Computed values

Crystal & Space group & System & Theory & Remark & Base-10 logarithm of the number of vacancies per host atom needed to bind half of the hydrogen atoms at 100 °C & Base-10 logarithm of the number of vacancies per host atom needed to bind half of the hydrogen atoms at 400 °C & Base-10 logarithm of the number of vacancies per host atom needed to bind half of the hydrogen atoms at 800 °C \\
\hline
cubic trinickel silicide & Pm-3m, #221 & bound H–vacancy pair, with the vacancy on the Si site, & r²SCAN & not checked against measurements & -6.1 & -4.1 & -3.1 \\
orthorhombic zirconium disilicide & Cmcm, #63 & bound H–vacancy pair, with the vacancy on the Si site,, lowest in energy of the symmetry-distinct Si sites & r²SCAN & not checked against measurements & -13.8 & -7.8 & -5.1 \\